With r2SCAN, we obtain for trigonal HfTiCN (#156) a density of 9.526 g/cm³, a mean distance to the nearest neighbour of 2.203 Å, a lattice constant a of 3.089 Å, a lattice constant c of 5.323 Å and a mean distance from Ti to its 6 nearest neighbours of 2.195 Å.

With r2SCAN, we obtain for hexagonal ordered ZrMo0.5W0.5N2 (#187) (superlattice with a 1 + 1 repeat) a volume of 12.8 Å³ per atom.

With LDA, we obtain for Ga4PAsSb2 (Cm) a volume of 24.7 Å³ per atom.

Calculations on LaAg2 (P6/mmm) with r2SCAN yield a density of states within about 0.4 eV of the Fermi level of 0.748 states/eV per atom, a shear modulus (Hill average) of 16.34 GPa, a Young's modulus (Hill average) of 44.83 GPa, an elastic constant C11 of 105.0 GPa, an elastic constant C12 of 76.33 GPa and an elastic constant C13 of 45.66 GPa.